Calculations on Ca<sub>3</sub>ScRhO<sub>6</sub> in R-3c with DFT (r2SCAN) yield a specific heat capacity at constant volume c<sub>V</sub> (T = 298 K) of 0.600 J/g·K. With r2SCAN+rVV10, we obtain for tetragonal TlSe in I4/mcm an E<sub>hull</sub> of 0.0 meV/atom, a cohesion energy of 2.90 eV atom⁻¹, a density of 8.32 g cm⁻³ and a formation energy with SOC of -0.329 eV atom⁻¹. Experiment gives TlSe (I4/mcm) a density of 8.2 g/cm³ (tetragonal) and a formation enthalpy of -14.57 kcal/mol (298 K).